DFT results

Crystal & Case & Method & Remark & Result \\
\hline
the reaction Al(N(CH3)2)2I* → Al(N(CH3)2)2* + I* on Al-terminated θ-CuAl2(001) & - & harmonic transition-state theory on optB88-vdW//rev-vdW-DF2 & the same calculation in rev-vdW-DF2 missed its lab check on barriers & decadic logarithm of the forward rate coefficient in s⁻¹ at 200 °C 5.3; decadic logarithm of the forward rate coefficient in s⁻¹ at 300 °C 6.6; decadic logarithm of the forward rate coefficient in s⁻¹ at 400 °C 7.5; base-10 logarithm of the per-site reverse rate constant in s⁻¹ at 300 °C and unit coverages 8.4; log10 γ at 300 °C, γ = reaction probability per gas-surface collision 0.0 \\
reaction Ta(N(CH3)2)3(NH3)* → Ta(HN(CH3)2)(N(CH3)2)2(NH2)* on N-terminated ε-TaN(10-11) & - & harmonic transition-state theory on optB88-vdW//rev-vdW-DF2 & the same calculation in rev-vdW-DF2 missed its lab check on barriers & decadic logarithm of the forward rate coefficient in s⁻¹ at 200 °C 5.6; decadic logarithm of the forward rate coefficient in s⁻¹ at 300 °C 6.9; decadic logarithm of the forward rate coefficient in s⁻¹ at 400 °C 7.8; log10 k_b(300 °C) in s⁻¹, backward reaction 5.4 \\
loss of one Br atom from adsorbed Al(CH3)2Br to the Mo(111) surface, leaving Al(CH3)2* and Br* & - & harmonic transition-state theory on RPBE//rev-vdW-DF2 & - & decadic logarithm of the forward rate coefficient in s⁻¹ at 200 °C 10.8; decadic logarithm of the forward rate coefficient in s⁻¹ at 300 °C 11.1; decadic logarithm of the forward rate coefficient in s⁻¹ at 400 °C 11.2; base-10 logarithm of the per-site reverse rate constant in s⁻¹ at 300 °C and unit coverages 8.7; log10 γ at 300 °C, γ = reaction probability per gas-surface collision 0.0 \\
the reaction cyclo[CH(O)CH2CH2CHCHCH2CH2CH]* → cod* + O* on Rh(111) & cod: 1,5-cyclooctadiene & harmonic transition-state theory on r²SCAN+rVV10//rev-vdW-DF2 & the same calculation in rev-vdW-DF2 missed its lab check on barriers; the slab's lower magnetic state isn't used & decadic logarithm of the forward rate coefficient in s⁻¹ at 200 °C 4.6; decadic logarithm of the forward rate coefficient in s⁻¹ at 300 °C 6.1; decadic logarithm of the forward rate coefficient in s⁻¹ at 400 °C 7.1; base-10 logarithm of the per-site reverse rate constant in s⁻¹ at 300 °C and unit coverages -0.7 \\
SiHF_ad → SiF_ad + H_ad on RhSi(011) (MnP-type, Si-terminated, axes b < a < c) & - & harmonic transition-state theory on r²SCAN+rVV10//rev-vdW-DF2 & the same calculation in rev-vdW-DF2 missed its lab check on barriers & decadic logarithm of the forward rate coefficient in s⁻¹ at 200 °C 8.0; decadic logarithm of the forward rate coefficient in s⁻¹ at 300 °C 8.8; decadic logarithm of the forward rate coefficient in s⁻¹ at 400 °C 9.3; base-10 logarithm of the per-site reverse rate constant in s⁻¹ at 300 °C and unit coverages 9.5 \\
reaction COH* → OH* + C* on Sc/Si-terminated ScSi(010) (axes c < a < b) & - & harmonic transition-state theory on r²SCAN+rVV10//rev-vdW-DF2 & the same calculation in rev-vdW-DF2 missed its lab check on barriers; the program warned about an electronic state; no saddle, as the path falls straight to the products & decadic logarithm of the forward rate coefficient in s⁻¹ at 200 °C 12.4; decadic logarithm of the forward rate coefficient in s⁻¹ at 300 °C 12.4; decadic logarithm of the forward rate coefficient in s⁻¹ at 400 °C 12.5 \\
reaction OH* → H* + O* on Si-terminated ZrSi2(021) (axes c < a < b) & - & harmonic transition-state theory on RPBE//rev-vdW-DF2 & - & decadic logarithm of the forward rate coefficient in s⁻¹ at 200 °C 2.1; decadic logarithm of the forward rate coefficient in s⁻¹ at 300 °C 4.0; decadic logarithm of the forward rate coefficient in s⁻¹ at 400 °C 5.3; base-10 logarithm of the per-site reverse rate constant in s⁻¹ at 300 °C and unit coverages -0.8 \\
fragmentation of adsorbed AlH(CH3)2Br into AlH(CH3)Br and CH3 adspecies on Al-terminated Al3Ti(110) & - & harmonic transition-state theory on RPBE//rev-vdW-DF2 & the saddle is mainly another motion than the bond's breaking & decadic logarithm of the forward rate coefficient in s⁻¹ at 200 °C 10.1; decadic logarithm of the forward rate coefficient in s⁻¹ at 300 °C 10.6; decadic logarithm of the forward rate coefficient in s⁻¹ at 400 °C 10.9; base-10 logarithm of the per-site reverse rate constant in s⁻¹ at 300 °C and unit coverages 6.7 \\
reaction Ir(cyclo[C(CHCH3)CHCHCHCH])* → Ir* + cyclo[C(CHCH3)CHCHCHCH]* on Ir(111) precovered with 5.8 O per nm² & 1.03 nm² surface supercell & harmonic transition-state theory on RPBE//rev-vdW-DF2 & the path may rise further; only an estimate, as no saddle converged & decadic logarithm of the forward rate coefficient in s⁻¹ at 200 °C -13.6; decadic logarithm of the forward rate coefficient in s⁻¹ at 300 °C -9.5; decadic logarithm of the forward rate coefficient in s⁻¹ at 400 °C -6.6; base-10 logarithm of the per-site reverse rate constant in s⁻¹ at 300 °C and unit coverages -3.4 \\
loss of one H atom from adsorbed CH2CHCCH2O to the Ru(10-15) surface, leaving CHCHCCH2O* and H* & - & harmonic transition-state theory on r²SCAN+rVV10//rev-vdW-DF2 & the same calculation in rev-vdW-DF2 missed its lab check on barriers & decadic logarithm of the forward rate coefficient in s⁻¹ at 200 °C 11.8; decadic logarithm of the forward rate coefficient in s⁻¹ at 300 °C 12.0; decadic logarithm of the forward rate coefficient in s⁻¹ at 400 °C 12.1; base-10 logarithm of the per-site reverse rate constant in s⁻¹ at 300 °C and unit coverages 7.2 \\
the reaction SiC* → C* + Si* on Al-terminated Al3Ta(110) & - & harmonic transition-state theory on optB88-vdW//rev-vdW-DF2 & the same calculation in rev-vdW-DF2 missed its lab check on barriers & decadic logarithm of the forward rate coefficient in s⁻¹ at 200 °C -1.2; decadic logarithm of the forward rate coefficient in s⁻¹ at 300 °C 1.2; decadic logarithm of the forward rate coefficient in s⁻¹ at 400 °C 2.9; base-10 logarithm of the per-site reverse rate constant in s⁻¹ at 300 °C and unit coverages 12.3 \\
elementary step SiHF3* + * → SiF3* + H* on CoSi2(111) with Si termination & - & harmonic transition-state theory on r²SCAN+rVV10//rev-vdW-DF2 & the same calculation in rev-vdW-DF2 missed its lab check on barriers; DFT didn't follow the whole path & decadic logarithm of the forward rate coefficient in s⁻¹ at 200 °C 8.2; decadic logarithm of the forward rate coefficient in s⁻¹ at 300 °C 8.8; decadic logarithm of the forward rate coefficient in s⁻¹ at 400 °C 9.3; base-10 logarithm of the per-site reverse rate constant in s⁻¹ at 300 °C and unit coverages -1.3; log10 γ at 300 °C, γ = reaction probability per gas-surface collision -4.6 \\
cyclo[CH(SiCl3)CHCHCHCH](a) → Cp(a) + SiCl3(a) step on a NbSi2(10-12) slab with Si termination & - & harmonic transition-state theory on r²SCAN+rVV10//rev-vdW-DF2 & the same calculation in rev-vdW-DF2 missed its lab check on barriers & decadic logarithm of the forward rate coefficient in s⁻¹ at 200 °C -4.9; decadic logarithm of the forward rate coefficient in s⁻¹ at 300 °C -1.8; decadic logarithm of the forward rate coefficient in s⁻¹ at 400 °C 0.4; base-10 logarithm of the per-site reverse rate constant in s⁻¹ at 300 °C and unit coverages -4.2; log10 γ at 300 °C, γ = reaction probability per gas-surface collision -7.7 \\
the reaction Mo(NH)(OH)* + H* → Mo(NH)* + H2O* on Mo/N-terminated β-Mo2N(001) & - & harmonic transition-state theory on RPBE//rev-vdW-DF2 & probably too high; only an estimate, as no saddle converged & log10 of the site-normalized forward rate constant in s⁻¹ at unit coverages, 200 °C -11.9; log10 of the site-normalized forward rate constant in s⁻¹ at unit coverages, 300 °C -7.0; log10 of the site-normalized forward rate constant in s⁻¹ at unit coverages, 400 °C -3.6 \\
CH3C(CH)O(ads) → CH3CCH(ads) + O(ads) on CoAl(110) with mixed Al/Co termination & - & harmonic transition-state theory on r²SCAN+rVV10//rev-vdW-DF2 & the same calculation in rev-vdW-DF2 missed its lab check on barriers; the slab's lower magnetic state isn't used & decadic logarithm of the forward rate coefficient in s⁻¹ at 200 °C 12.1; decadic logarithm of the forward rate coefficient in s⁻¹ at 300 °C 12.2; decadic logarithm of the forward rate coefficient in s⁻¹ at 400 °C 12.3; base-10 logarithm of the per-site reverse rate constant in s⁻¹ at 300 °C and unit coverages 0.1 \\
the reaction SiBr3* → SiBr2* + Br* on Si-terminated tetragonal WSi2(112) & - & harmonic transition-state theory on r²SCAN+rVV10//rev-vdW-DF2 & the same calculation in rev-vdW-DF2 missed its lab check on barriers; the saddle has no imaginary mode on a rigid slab; the saddle is mainly another motion than the bond's breaking & decadic logarithm of the forward rate coefficient in s⁻¹ at 200 °C 10.8; decadic logarithm of the forward rate coefficient in s⁻¹ at 300 °C 11.0; decadic logarithm of the forward rate coefficient in s⁻¹ at 400 °C 11.2; base-10 logarithm of the per-site reverse rate constant in s⁻¹ at 300 °C and unit coverages 5.8 \\